Calculated properties

## ZrTa2C3 [Immm], neutral Zr vacancy, 30-atom cell, from the pure elements
PET-OMAD-S (machine-learned potential) results
formation energy: 5.89 eV

## Fe₂GeSi [P2₁]
MACE-MPA-0 (machine-learned potential) results
lowest Γ-point phonon frequency excluding acoustic modes (imaginary reported as negative): 137.4 cm⁻¹